Computed values

We ran HSE06 on Cl substituting for O (site 4 of 5) in NaNb3O8 (space group Pmmn) (1 in 32) and found that its computed widest gap near the Fermi level is 3.632 eV and its computed gap between filled and empty levels is 0.000 eV.
When As substituting for Au (AsAu) in monoclinic AuPd₃Te₈ (space group C2/m) (1/4 substitution) is calculated with r2SCAN-L (remark: doubtful: it includes the strain energy of another functional's geometry), the substitution energy is 0.38 eV.
When hexagonal Sr₂Zn₂GeSn(112̄0) (space group P6̄m2) (thickness t = 8.9 Å) is calculated with MS-PBEl, the computed smallest direct gap is 0.373 eV.
When rhombohedral In₂Mg₂Ca₂Ba(112̄0) (space group R3̄m) (thickness t = 5.1 Å) is calculated with PBEsol, the surface energy is 0.63 J/m².
We ran HSEsol+SOC on rhombohedral Sb₁₃PSe₁₄Te₇ (space group R3) and found that its computed widest gap near the Fermi level is 0.339 eV and its computed gap between filled and empty levels is 0.339 eV.
When Zr substituting for Nb (ZrNb) in orthorhombic Nb₂Cs₅S₄Cl₉ (space group Immm) (1/4 substitution) is calculated with HSE06, the computed widest gap near the Fermi level is 1.868 eV, the computed gap between filled and empty levels is 1.868 eV, the net spin moment of the cell is 1 μB and the largest spin moment on one atom is 0.626 μB.
When a neutral Ti vacancy (VTi) (site 1 of 4) in monoclinic Ti₇CN₆ (space group C2/m) (42-site supercell, all Δμ = 0 relative to the elemental phases) is calculated with HSE06 (remark: doubtful: it includes the strain energy of another functional's geometry), the defect formation energy is 4.26 eV.
We ran HISS on tetragonal Pt₂FeTa(100) (space group I4/mmm) (thickness t = 3.8 Å) and found that its computed band gap is 0.00 eV.
We ran BEEF-vdW on a neutral Ge-on-Pd antisite defect (GePd) (10-fold site) in trigonal Pd₆Ca₂Ge₃ (space group P31m) (33-site supercell, all Δμ = 0 relative to the elemental phases) (remark: doubtful: it includes the strain energy of another functional's geometry) and found that its defect formation energy is 0.41 eV.
We ran HSE06+D3(BJ) on a sheet of monoclinic Cu₂Sb₂S₅ (space group C2/m) (thickness of 2 layers) and found that its work function is 6.29 eV.
When monoclinic AlB₂AsPSb (space group Cm) is calculated with PBEsol, the volume is 17.3 Å³ per atom.
When monoclinic MoWSe₂Te₂ (space group C2/m) is calculated with vdW-DF2, the mean electron mass is 0.76 electron masses.
We ran SevenNet-l3i5 (machine-learned potential) on a neutral Sn-on-Cd antisite defect (SnCd) in monoclinic SnCdNa₂O₄ (space group P2/m) (32-site supercell, all Δμ = 0 relative to the elemental phases) and found that its defect formation energy is 0.62 eV.
When a neutral Al vacancy (VAl) (9-fold site) in tetragonal Al₃FeSi₂ (space group I4cm) (24-atom simulation cell) is calculated with HSE06, the density of states within about 0.4 eV of the Fermi level is 0.209 states/eV per atom.
We ran PBEsol on monoclinic Sn₂Li₄SO₅ (space group Cm) and found that its mean electron mass is 0.44 electron masses.
When Hf3TiSe8 (space group P2/m) is calculated with r2SCAN+D3(BJ), the volume is 24.4 Å³ per atom.
We ran MACE-MPA-0 (machine-learned potential) on a neutral Mn vacancy (VMn) (site 1 of 4) in rhombohedral Mn₈NbHf₃ (space group R3m) (36-site supercell, all Δμ = 0 relative to the elemental phases) and found that its defect formation energy is 2.68 eV.
When a neutral Si-on-P antisite defect (SiP) in tetragonal Cu₄Ca₂Si₃P (space group P4mm) (40-site supercell, all Δμ = 0 relative to the elemental phases) is calculated with LDA (remark: doubtful: it includes the strain energy of another functional's geometry), the defect formation energy is 0.65 eV.
When orthorhombic Mo₃Nb₂Ti(010) (space group Amm2) (thickness t = 9.1 Å) is calculated with r²SCAN, the work function is 4.59 eV.
We ran PBEsol on monoclinic PbFrSb(110) (space group C2/m) (thickness t = 8.6 Å) and found that its computed band gap is 0.29 eV.
We ran r2SCAN+D3(BJ) on trigonal AsP₂S₆ (space group P3̄1m) and found that its volume is 18.8 Å³ per atom.
When Cd substituting for Mn (CdMn) (next to 4 Co and 4 Mn) in cubic AlCoMn₂ (space group F4̄3m) (1/16 substitution) is calculated with r²SCAN (remark: doubtful: the run may have ended in a false, metastable or unconverged electronic or spin state), the net spin moment of the cell is 59 μB and the largest spin moment on one atom is 3.616 μB.
We ran PBEsol on NiPt3S4 (space group Fmmm) and found that its energy of formation is -0.43 eV per atom.
We ran rev-vdW-DF2 on monoclinic Mo₈WNb₂(001) (space group C2/m) (thickness t = 13.6 Å) (remark: doubtful: it includes the strain energy of another functional's geometry) and found that its surface energy is 3.44 J/m².
When trigonal Zn₆S₅Se (space group P31m) is calculated with HSE06, the computed band gap is 3.14 eV.
When rhombohedral HoNaS₂(101̄0) (space group R3̄m) (thickness t = 4.5 Å) is calculated with r²SCAN (remark: not the ground state; doubtful: the cell isn't fully relaxed), the work function is 4.42 eV.
We ran LDA on orthorhombic AuKSe (space group Cmcm) (remark: doubtful: it includes the strain energy of another functional's geometry) and found that its energy of formation is -0.63 eV per atom.
When tetragonal Co₃Fe(100) (space group I4/mmm) (thickness t = 5.2 Å) is calculated with HSE06, the work function is 4.18 eV.
When Ni3Cu (space group C2/m) is calculated with PBEsol, the density of states within about 0.4 eV of the Fermi level is 1.346 states/eV per atom, the spin polarisation near the Fermi level is -53.10 % and the largest spin moment on one atom is 0.539 μB.
We ran PBEsol on orthorhombic AlCu₂(001) (space group Cmcm) (thickness t = 4.2 Å) and found that its surface energy is 1.37 J/m².
When the (110) surface of CaYAgAl (space group F-43m) (12.8 Å film) is calculated with HSE06 (remark: doubtful: it includes the strain energy of another functional's geometry), the surface energy is 0.92 J/m².
When Bi substituting for Sn (site 1 of 3) in PdSn5 (space group Fmmm) (1 in 20) is calculated with PBEsol, the substitution energy is 0.07 eV.